compound & space group & method & remark & energy relative to the composition-weighted average of Cs2PbBr3I and Cs2PbCl3I in their I4mm forms [meV per atom] \\
\hline
Cs2PbBr2ClI & No. 107 & PBEsol & doubtful: the cell and its end members may not have kept one structure & 11.99 \\